Q: What does hybrid DFT (HSE06) give for LuNiGe3 (space group Cmmm) (structure optimized with r2SCAN, axes chosen so that b > a > c)?
A: The ballistic conductance per unit area across the (001) plane is 0.429 ×10¹⁵ S/m², the ballistic conductance per unit area across the (100) plane is 0.454 ×10¹⁵ S/m², the ballistic conductance per unit area across the (010) plane is 0.194 ×10¹⁵ S/m², the ballistic conductance per unit area across the (110) plane is 0.447 ×10¹⁵ S/m², the ballistic conductance per unit area across the (101) plane is 0.409 ×10¹⁵ S/m² and the ballistic conductance per unit area across the (011) plane is 0.422 ×10¹⁵ S/m².

Task: estimate the DFT (PBEsol) result for LaRhIn2 (space group Cmcm) (after r2SCAN structural relaxation, unit cell with a < c < b).
Answer: ballistic conductance per unit area across the (001) plane 0.411 ×10¹⁵ S/m², ballistic conductance per unit area across the (100) plane 0.358 ×10¹⁵ S/m², ballistic conductance per unit area across the (010) plane 0.352 ×10¹⁵ S/m², ballistic conductance per unit area across the (110) plane 0.372 ×10¹⁵ S/m², ballistic conductance per unit area across the (101) plane 0.379 ×10¹⁵ S/m² and ballistic conductance per unit area across the (011) plane 0.409 ×10¹⁵ S/m²

Task: estimate the r2SCAN with spin–orbit coupling result for YPd2Si (space group Pnma) (r2SCAN-optimized geometry, lattice parameters a > b > c).
Answer: ballistic conductance per unit area across the (001) plane 0.182 ×10¹⁵ S/m², ballistic conductance per unit area across the (100) plane 0.240 ×10¹⁵ S/m², ballistic conductance per unit area across the (010) plane 0.315 ×10¹⁵ S/m², ballistic conductance per unit area across the (110) plane 0.272 ×10¹⁵ S/m², ballistic conductance per unit area across the (101) plane 0.212 ×10¹⁵ S/m² and ballistic conductance per unit area across the (011) plane 0.238 ×10¹⁵ S/m²

Q: What does LAK give for CaNiGe2 (space group Cmcm) (structure optimized with r2SCAN, axes chosen so that b > a > c)?
A: The ballistic conductance per unit area across the (001) plane is 0.632 ×10¹⁵ S/m², the ballistic conductance per unit area across the (100) plane is 0.526 ×10¹⁵ S/m², the ballistic conductance per unit area across the (010) plane is 0.430 ×10¹⁵ S/m², the ballistic conductance per unit area across the (110) plane is 0.529 ×10¹⁵ S/m², the ballistic conductance per unit area across the (101) plane is 0.582 ×10¹⁵ S/m² and the ballistic conductance per unit area across the (011) plane is 0.624 ×10¹⁵ S/m².

Task: estimate the RPBE result for NbAu2 (space group P6/mmm) (remark: not checked against measurements; the lattice has imaginary phonons at 295 K in one or more functionals).
Answer: ballistic conductance per unit area across the (0001) plane 0.599 ×10¹⁵ S/m², ballistic conductance per unit area across the (10-10) plane 0.254 ×10¹⁵ S/m², ballistic conductance per unit area across the (11-20) plane 0.259 ×10¹⁵ S/m², ballistic conductance per unit area across the (10-11) plane 0.539 ×10¹⁵ S/m² and ⟨G/A⟩ in the ballistic limit, averaged over all plane normals 0.421 ×10¹⁵ S/m²

Task: estimate the hybrid DFT (HSE06) result for LaNi2Ge2 (space group I4/mmm) (r2SCAN-relaxed structure).
Answer: ballistic conductance per unit area across the (001) plane 0.688 ×10¹⁵ S/m², ballistic conductance per unit area across the (100) plane 0.581 ×10¹⁵ S/m², ballistic conductance per unit area across the (110) plane 0.570 ×10¹⁵ S/m², ballistic conductance per unit area across the (101) plane 0.639 ×10¹⁵ S/m² and ballistic conductance per unit area across the (111) plane 0.605 ×10¹⁵ S/m²

Task: estimate the LAK result for LaCu2Ge2 (space group I4/mmm) (r2SCAN-relaxed structure).
Answer: ballistic conductance per unit area across the (001) plane 0.498 ×10¹⁵ S/m², ballistic conductance per unit area across the (100) plane 0.457 ×10¹⁵ S/m², ballistic conductance per unit area across the (110) plane 0.435 ×10¹⁵ S/m², ballistic conductance per unit area across the (101) plane 0.471 ×10¹⁵ S/m² and ballistic conductance per unit area across the (111) plane 0.448 ×10¹⁵ S/m²

Q: What does LAK give for LiIrIn2 (space group Fm-3m) (r2SCAN structure)?
A: The ballistic conductance per unit area across the (001) plane is 0.774 ×10¹⁵ S/m², the ballistic conductance per unit area across the (110) plane is 0.759 ×10¹⁵ S/m² and the ballistic conductance per unit area across the (111) plane is 0.768 ×10¹⁵ S/m².

Task: estimate the DFT (PBEsol) result for LaRhSi (space group P213) (r2SCAN-relaxed structure).
Answer: ballistic conductance per unit area across the (001) plane 0.194 ×10¹⁵ S/m², ballistic conductance per unit area across the (110) plane 0.196 ×10¹⁵ S/m² and ballistic conductance per unit area across the (111) plane 0.200 ×10¹⁵ S/m²

Q: What does LAK give for ullmannite-type PdSbS (space group P213) (r2SCAN-relaxed structure)?
A: The ballistic conductance per unit area across the (001) plane is 0.196 ×10¹⁵ S/m², the ballistic conductance per unit area across the (110) plane is 0.187 ×10¹⁵ S/m² and the ballistic conductance per unit area across the (111) plane is 0.184 ×10¹⁵ S/m².

Q: What does DFT (r2SCAN) give for Mo2BC (space group Cmcm) (r2SCAN structure, axes c < a < b) (remark: the lattice has imaginary phonons at 295 K in one or more functionals)?
A: The ballistic conductance per unit area across the (111) plane is 0.757 ×10¹⁵ S/m².

Q: What does hybrid DFT (HSE06) give for IrTe2 (space group P-3m1) (r2SCAN structure) (remark: without dispersion, so weakly bound layers or chains may lie too far apart)?
A: The ballistic conductance per unit area across the (0001) plane is 0.403 ×10¹⁵ S/m², the ballistic conductance per unit area across the (10-10) plane is 0.585 ×10¹⁵ S/m², the ballistic conductance per unit area across the (11-20) plane is 0.582 ×10¹⁵ S/m² and the ballistic conductance per unit area across the (10-11) plane is 0.536 ×10¹⁵ S/m².

Task: estimate the LAK result for SrPtGe (space group P213) (r2SCAN structure).
Answer: ballistic conductance per unit area across the (001) plane 0.169 ×10¹⁵ S/m², ballistic conductance per unit area across the (110) plane 0.182 ×10¹⁵ S/m² and ballistic conductance per unit area across the (111) plane 0.189 ×10¹⁵ S/m²

Task: estimate the DFT (r2SCAN) result for LaIn3 (space group Pm-3m) (r2SCAN-relaxed structure).
Answer: ballistic conductance per unit area across the (001) plane 0.605 ×10¹⁵ S/m², ballistic conductance per unit area across the (110) plane 0.609 ×10¹⁵ S/m² and ballistic conductance per unit area across the (111) plane 0.596 ×10¹⁵ S/m²

Q: What does r2SCAN with spin–orbit coupling give for LiPdIn2 (space group Fm-3m) (remark: not checked against measurements)?
A: The ballistic conductance per unit area across the (001) plane is 0.594 ×10¹⁵ S/m², the ballistic conductance per unit area across the (110) plane is 0.604 ×10¹⁵ S/m², the ballistic conductance per unit area across the (111) plane is 0.630 ×10¹⁵ S/m² and the ⟨G/A⟩ in the ballistic limit, averaged over all plane normals is 0.610 ×10¹⁵ S/m².

Task: estimate the DFT (r2SCAN) result for Lu5Au2Te2 (space group Cmce) (r2SCAN-optimized geometry with lattice parameters b < c < a) (remark: without dispersion, so weakly bound layers or chains may lie too far apart).
Answer: ballistic conductance per unit area across the (001) plane 0.267 ×10¹⁵ S/m², ballistic conductance per unit area across the (100) plane 0.124 ×10¹⁵ S/m², ballistic conductance per unit area across the (010) plane 0.224 ×10¹⁵ S/m², ballistic conductance per unit area across the (110) plane 0.209 ×10¹⁵ S/m², ballistic conductance per unit area across the (101) plane 0.244 ×10¹⁵ S/m² and ballistic conductance per unit area across the (011) plane 0.240 ×10¹⁵ S/m²

Task: estimate the LAK result for famatinite Cu3SbS4 (space group I-42m) (r2SCAN-relaxed structure) (remark: its Fermi surface is small, so slight doping could change this greatly; it has a gap, or nearly one, in some functional, so may be no metal).
Answer: ballistic conductance per unit area across the (001) plane 0.0269 ×10¹⁵ S/m², ballistic conductance per unit area across the (100) plane 0.0308 ×10¹⁵ S/m², ballistic conductance per unit area across the (110) plane 0.0314 ×10¹⁵ S/m², ballistic conductance per unit area across the (101) plane 0.0303 ×10¹⁵ S/m² and ballistic conductance per unit area across the (111) plane 0.0308 ×10¹⁵ S/m²

Q: What does LAK give for anti-CdI2-type Ti2O (space group P-3m1) (r2SCAN-relaxed structure)?
A: The ballistic conductance per unit area across the (0001) plane is 0.580 ×10¹⁵ S/m², the ballistic conductance per unit area across the (10-10) plane is 0.402 ×10¹⁵ S/m², the ballistic conductance per unit area across the (11-20) plane is 0.392 ×10¹⁵ S/m² and the ballistic conductance per unit area across the (10-11) plane is 0.435 ×10¹⁵ S/m².

Task: estimate the LAK result for tetragonal SnP (r2SCAN-relaxed structure).
Answer: ballistic conductance per unit area across the (001) plane 0.201 ×10¹⁵ S/m², ballistic conductance per unit area across the (100) plane 0.768 ×10¹⁵ S/m², ballistic conductance per unit area across the (110) plane 0.670 ×10¹⁵ S/m², ballistic conductance per unit area across the (101) plane 0.654 ×10¹⁵ S/m² and ballistic conductance per unit area across the (111) plane 0.623 ×10¹⁵ S/m²

Task: estimate the r2SCAN with spin–orbit coupling result for B2 NiAl (space group Pm-3m) (remark: not checked against measurements).
Answer: ballistic conductance per unit area across the (001) plane 0.983 ×10¹⁵ S/m², ballistic conductance per unit area across the (110) plane 1.03 ×10¹⁵ S/m², ballistic conductance per unit area across the (111) plane 1.08 ×10¹⁵ S/m² and ⟨G/A⟩ in the ballistic limit, averaged over all plane normals 1.03 ×10¹⁵ S/m²

Q: What does r2SCAN with spin–orbit coupling give for LaIr2Ge2 (space group P4/nmm) (r2SCAN-relaxed structure)?
A: The ballistic conductance per unit area across the (001) plane is 0.162 ×10¹⁵ S/m², the ballistic conductance per unit area across the (100) plane is 0.522 ×10¹⁵ S/m², the ballistic conductance per unit area across the (110) plane is 0.505 ×10¹⁵ S/m², the ballistic conductance per unit area across the (101) plane is 0.493 ×10¹⁵ S/m² and the ballistic conductance per unit area across the (111) plane is 0.487 ×10¹⁵ S/m².

Task: estimate the DFT (PBEsol) result for TiPtSi (space group Pnma) (r²SCAN geometry, b < a < c setting).
Answer: ballistic conductance per unit area across the (111) plane 0.0970 ×10¹⁵ S/m²

Task: estimate the DFT (PBEsol) result for Zr6CuBi2 (space group P-62m) (r2SCAN-relaxed structure).
Answer: ballistic conductance per unit area across the (0001) plane 0.624 ×10¹⁵ S/m², ballistic conductance per unit area across the (10-10) plane 0.221 ×10¹⁵ S/m², ballistic conductance per unit area across the (11-20) plane 0.220 ×10¹⁵ S/m² and ballistic conductance per unit area across the (10-11) plane 0.562 ×10¹⁵ S/m²

Task: estimate the TASK result for B2 MgAg (remark: not checked against measurements).
Answer: ballistic conductance per unit area across the (001) plane 0.770 ×10¹⁵ S/m², ballistic conductance per unit area across the (110) plane 0.786 ×10¹⁵ S/m², ballistic conductance per unit area across the (111) plane 0.835 ×10¹⁵ S/m² and ⟨G/A⟩ in the ballistic limit, averaged over all plane normals 0.797 ×10¹⁵ S/m²

Task: estimate the DFT (PBEsol) result for La7Ni3 (space group P63mc) (r2SCAN-relaxed structure).
Answer: ballistic conductance per unit area across the (0001) plane 0.300 ×10¹⁵ S/m², ballistic conductance per unit area across the (10-10) plane 0.225 ×10¹⁵ S/m², ballistic conductance per unit area across the (11-20) plane 0.230 ×10¹⁵ S/m² and ballistic conductance per unit area across the (10-11) plane 0.275 ×10¹⁵ S/m²

Task: estimate the DFT (PBEsol) result for Cs5Hg19 (space group I4/m) (r2SCAN-relaxed structure).
Answer: ballistic conductance per unit area across the (001) plane 0.115 ×10¹⁵ S/m², ballistic conductance per unit area across the (100) plane 0.186 ×10¹⁵ S/m², ballistic conductance per unit area across the (110) plane 0.183 ×10¹⁵ S/m², ballistic conductance per unit area across the (101) plane 0.159 ×10¹⁵ S/m² and ballistic conductance per unit area across the (111) plane 0.168 ×10¹⁵ S/m²

Q: What does DFT (PBEsol) give for CaHg3 (space group P63/mmc) (r2SCAN-relaxed structure)?
A: The ballistic conductance per unit area across the (0001) plane is 0.623 ×10¹⁵ S/m², the ballistic conductance per unit area across the (10-10) plane is 0.559 ×10¹⁵ S/m², the ballistic conductance per unit area across the (11-20) plane is 0.577 ×10¹⁵ S/m² and the ballistic conductance per unit area across the (10-11) plane is 0.615 ×10¹⁵ S/m².

Task: estimate the r2SCAN with spin–orbit coupling result for Zr2Ga3 (space group Fdd2) (structure optimized with r2SCAN, axes chosen so that b > a > c).
Answer: ballistic conductance per unit area across the (001) plane 0.482 ×10¹⁵ S/m², ballistic conductance per unit area across the (100) plane 0.339 ×10¹⁵ S/m², ballistic conductance per unit area across the (010) plane 0.311 ×10¹⁵ S/m², ballistic conductance per unit area across the (110) plane 0.337 ×10¹⁵ S/m², ballistic conductance per unit area across the (101) plane 0.447 ×10¹⁵ S/m² and ballistic conductance per unit area across the (011) plane 0.463 ×10¹⁵ S/m²

Q: What does DFT (r2SCAN) give for PbTaS2 (space group P63/mmc) (r2SCAN structure)?
A: The ballistic conductance per unit area across the (0001) plane is 0.150 ×10¹⁵ S/m², the ballistic conductance per unit area across the (10-10) plane is 0.400 ×10¹⁵ S/m², the ballistic conductance per unit area across the (11-20) plane is 0.381 ×10¹⁵ S/m² and the ballistic conductance per unit area across the (10-11) plane is 0.403 ×10¹⁵ S/m².

Task: estimate the hybrid DFT (HSE06) result for LiRhIn2 (space group Fm-3m) (r2SCAN-relaxed structure).
Answer: ballistic conductance per unit area across the (001) plane 0.803 ×10¹⁵ S/m², ballistic conductance per unit area across the (110) plane 0.773 ×10¹⁵ S/m² and ballistic conductance per unit area across the (111) plane 0.807 ×10¹⁵ S/m²

Q: What does r2SCAN with spin–orbit coupling give for BaIrIn2 (space group Cmcm) (r2SCAN structure, axes a < c < b)?
A: The ballistic conductance per unit area across the (111) plane is 0.371 ×10¹⁵ S/m².

Q: What does DFT (r2SCAN) give for TaNiB2 (space group Pnma) (r²SCAN geometry, b < a < c setting)?
A: The ballistic conductance per unit area across the (111) plane is 0.345 ×10¹⁵ S/m².